First-principles data

At the B3LYP-D4/C-PCM level, the first intermediate in the aqueous cleavage of the Si-Si bond of SiH(GeH3)2-SiH3 (a cluster model of SiGe) by OH⁻ (3 further explicit waters, etchant at 1 mol/L, associative path; at this point: adduct) shows a distance between the central Si and the leaving Si of 2.331 angstrom, a length of the new Si-O bond of 1.782 angstrom and an entering group–reaction centre–leaving group bond angle of 103 deg.
At the B3LYP-D4/C-PCM level, the transition state in the aqueous cleavage of the Si-Si bond of SiH3-SiH3 (a cluster model of silicon) by water (helped by HF) (3 further explicit waters, etchant at 1 mol/L, direct path with no adduct; at this point: Si-O forms, Si-Si breaks and 5 H transfers) shows a distance between the central Si and the leaving Si of 3.339 angstrom, an absolute value of the imaginary frequency of 434 cm^-1, a Si-O distance (forming bond) of 1.710 angstrom and a ∠(incoming group···central atom–leaving group) of 168 deg.
According to B3LYP-D4/C-PCM, the first intermediate in the aqueous cleavage of the Si-Si bond of SiH2-SiH2 in the ring SiH2(SiH2)3 (a cluster model of amorphous silicon) by HF (3 further explicit waters, etchant at 1 mol/L, associative path; at this point: adduct) has a distance between the central Si and the leaving Si of 2.526 angstrom, a length of the new Si-F bond of 1.858 angstrom and an entering group–reaction centre–leaving group bond angle of 174 deg.
According to B3LYP-D4/C-PCM, the first transition state in the aqueous oxidation of the Si-Si bond of Si(SiH3)(PH2)(OH)-SiH3 (a cluster model of silicon with phosphorus) by H2O2 (3 further explicit waters, etchant at 1 mol/L, multistep oxidation; at this point: Si-O forms and 2 H transfers) has a distance between the central Si and the leaving Si of 2.367 angstrom, an absolute value of the imaginary frequency of 191 cm^-1, a Si-O distance (forming bond) of 1.983 angstrom and a ∠(incoming group···central atom–leaving group) of 85 deg.
At the B3LYP-D4/C-PCM level, the second transition state in the aqueous cleavage of the Si-Si bond of SiH2(SiH3)-SiH3 (a cluster model of silicon) by NH3 (3 further explicit waters, etchant at 1 mol/L, direct path with no adduct; at this point: 2 H transfers) shows a distance between the central Si and the leaving Si of 4.045 angstrom and an absolute value of the imaginary frequency of 1239 cm^-1.
At the B3LYP-D4/C-PCM level, the intermediate in the aqueous cleavage of the Si-Si bond of Si(OH)3-SiH3 (a cluster model of silicon) by water (helped by HF) (3 further explicit waters, etchant at 1 mol/L, associative path; at this point: adduct) shows a distance between the central Si and the leaving Si of 2.349 angstrom.
At the B3LYP-D4/C-PCM level, the second intermediate in the aqueous cleavage of the Si-Si bond of Si(OH)3-SiH3 (a cluster model of silicon) by water (3 further explicit waters, in pure water, associative path; at this point: with the bond broken and a new group on the center) shows a distance between the central Si and the leaving Si of 4.217 angstrom.
At the B3LYP-D4/C-PCM level, the first transition state in the aqueous cleavage of the Si-Si bond of SiH(OSiH3)2-SiH3 (a cluster model of silicon's native oxide) by HF (3 further explicit waters, etchant at 1 mol/L, associative path; at this point: Si-F forms and 2 H transfers) shows a distance between the central Si and the leaving Si of 2.353 angstrom, an absolute value of the imaginary frequency of 515 cm^-1, a Si-F distance (forming bond) of 1.935 angstrom and a ∠(incoming group···central atom–leaving group) of 83 deg.
At the B3LYP-D4/C-PCM level, the second intermediate in the aqueous cleavage of the Si-Si bond of SiHF2-SiH3 (a cluster model of silicon) by F⁻ (3 further explicit waters, etchant at 1 mol/L, associative path; at this point: adduct) shows a distance between the central Si and the leaving Si of 2.389 angstrom, a length of the new Si-O bond of 2.119 angstrom and an entering group–reaction centre–leaving group bond angle of 177 deg.
At the B3LYP-D4/C-PCM level, the first transition state in the aqueous cleavage of the Si-Si bond of Si(OH)F-Si on an edge of a ten-atom cage cut from silicon and capped with H, as on a (100) face (a cluster model of silicon) by water (3 further explicit waters, in pure water, direct path with no adduct; at this point: Si-O forms, Si-Si breaks and 2 H transfers) shows a distance between the central Si and the leaving Si of 3.085 angstrom, an absolute value of the imaginary frequency of 48 cm^-1, a Si-O distance (forming bond) of 1.705 angstrom and a ∠(incoming group···central atom–leaving group) of 175 deg.
At the B3LYP-D4/C-PCM level, the second transition state in the aqueous oxidation of the Si-Si bond of SiH2(OH)-SiH(SiH3)2 (a cluster model of silicon) by peracetic acid (3 further explicit waters, etchant at 1 mol/L, multistep oxidation; at this point: H transfer) shows a distance between the central Si and the leaving Si of 2.362 angstrom and an absolute value of the imaginary frequency of 304 cm^-1.
According to B3LYP-D4/C-PCM, the intermediate in the aqueous oxidation of the Si-Si bond of SiH2(OH)-SiH2SiH3 (a cluster model of silicon) by H2O2 (3 further explicit waters, etchant at 1 mol/L, multistep oxidation; at this point: adduct) has a distance between the central Si and the leaving Si of 2.364 angstrom.
At the B3LYP-D4/C-PCM level, the first transition state in the aqueous cleavage of the Si-Si bond of SiH(GeH3)2-SiH3 (a cluster model of SiGe) by F⁻ (3 further explicit waters, etchant at 1 mol/L, associative path; at this point: Si-F forms) (remark: the vibrations don't confirm a saddle) shows a distance between the central Si and the leaving Si of 2.338 angstrom, an absolute value of the imaginary frequency of 24 cm^-1, a Si-F distance (forming bond) of 2.030 angstrom and a ∠(incoming group···central atom–leaving group) of 89 deg.
According to B3LYP-D4/C-PCM, the second transition state in the aqueous cleavage of the Si-Si bond of SiH2(OH)-Si(SiH3)(GeH3)2 (a cluster model of SiGe) by HF (3 further explicit waters, etchant at 1 mol/L, associative path; at this point: Si-Si breaks) has a distance between the central Si and the leaving Si of 3.466 angstrom and an absolute value of the imaginary frequency of 50 cm^-1.
At the ωB97X-D3(BJ) level, the gas-phase oxidative addition Ir(CH2CHCH2)(CO)3 + Si2H6 → Ir(CH2CHCH2)(SiH3)2(CO)3 shows a d(Si–Si) of the cleaved bond in the product of 3.10 angstrom, a product-state Si–Si bond order from Mayer analysis (bond broken in the reaction) of 0.18, a Ir-Si distance (shorter new bond in the product) of 2.41 Å, a Ir-Si Mayer bond order (shorter new bond in the product) of 0.70, a Ir-Si distance (longer new bond in the product) of 2.42 Å and a Ir-Si Mayer bond order (longer new bond in the product) of 0.70.
According to B3LYP-D4/C-PCM, aqueous SiH2(OH)-Si(OH)3 (before any attack on the bond shown by the dash) has a distance between the central Si and the leaving Si of 2.342 angstrom.
At the B3LYP-D4/C-PCM level, the third transition state in the aqueous cleavage of the Si-Si bond of SiH2(OH)-SiF3 (a cluster model of silicon) by water (3 further explicit waters, in pure water, associative path; at this point: Si-Si breaks) shows a distance between the central Si and the leaving Si of 2.842 angstrom and an absolute value of the imaginary frequency of 68 cm^-1.
At the B3LYP-D4/C-PCM level, the first transition state in the aqueous cleavage of the Si-Si bond of Si(SiH3)(OH)2-SiH3 (a cluster model of silicon) by water (helped by H3PO4) (3 further explicit waters, etchant at 1 mol/L, direct path with no adduct; at this point: Si-O forms, Si-Si breaks and H transfer) shows a distance between the central Si and the leaving Si of 3.209 angstrom, an absolute value of the imaginary frequency of 66 cm^-1, a Si-O distance (forming bond) of 1.692 angstrom and a ∠(incoming group···central atom–leaving group) of 175 deg.
According to ωB97X-D3(BJ), the reactant complex of the gas-phase oxidative addition Ru(C2H5)Cp(CO) + Si2H6 → Ru(C2H5)(SiH3)2Cp(CO) (spin multiplicity 1) has a length of the silicon–silicon bond that breaks during the reaction of 2.33 angstrom, a breaking Si–Si bond order from Mayer analysis of 0.94, a Ru-Si distance, shorter of the reaction's new bonds of 2.37 angstrom, a bond order from Mayer analysis of the shorter Ru–Si bond formed on going from reactants to products of 0.77, a Ru–Si bond length (longer bond formed by the reaction) of 3.78 angstrom and a Mayer bond order (MBO) of the longer Ru–Si bond made in the reaction of 0.03.
According to B3LYP-D4/C-PCM, the first transition state in the aqueous cleavage of the Si-Si bond of Si(SiH3)2(OH)-SiH3 (a cluster model of silicon) by HF2⁻ (6 further explicit waters, etchant at 1 mol/L, associative path; at this point: Si-F forms) has a distance between the central Si and the leaving Si of 2.395 angstrom, an absolute value of the imaginary frequency of 101 cm^-1, a Si-F distance (forming bond) of 2.207 angstrom and a ∠(incoming group···central atom–leaving group) of 179 deg.
At the B3LYP-D4/C-PCM level, the third transition state in the aqueous cleavage of the Si-Si bond of Si(OSiH3)3-SiH3 (a cluster model of silicon under its native oxide) by F⁻ (3 further explicit waters, etchant at 1 mol/L, associative path; at this point: H transfer) shows a distance between the central Si and the leaving Si of 4.109 angstrom and an absolute value of the imaginary frequency of 1316 cm^-1.
According to B3LYP-D4/C-PCM, the second intermediate in the aqueous cleavage of the Si-Si bond of Si(OH)F2-SiH3 (a cluster model of silicon) by HF (3 further explicit waters, etchant at 1 mol/L, associative path; at this point: with the bond broken and a new group on the center) has a distance between the central Si and the leaving Si of 4.110 angstrom.
According to B3LYP-D4/C-PCM, the second intermediate in the aqueous cleavage of the Si-Si bond of SiH-Si at a corner of a ten-atom cage cut from silicon and capped with H, as on a (111) face (a cluster model of silicon) by water (3 further explicit waters, in pure water, associative path; at this point: with the bond broken and a new group on the center) has a distance between the central Si and the leaving Si of 4.190 angstrom, a length of the new Si-O bond of 1.676 angstrom and an entering group–reaction centre–leaving group bond angle of 42 deg.
According to B3LYP-D4/C-PCM, the first transition state in the aqueous cleavage of the Si-Si bond of SiH-Si across the dimer of a nine-atom cage cut from Si(100) and capped with H (a cluster model of silicon) by water (3 further explicit waters, in pure water, direct path with no adduct; at this point: Si-O forms, Si-Si breaks and H transfer) has a distance between the central Si and the leaving Si of 2.874 angstrom, an absolute value of the imaginary frequency of 333 cm^-1, a Si-O distance (forming bond) of 1.851 angstrom and a ∠(incoming group···central atom–leaving group) of 175 deg.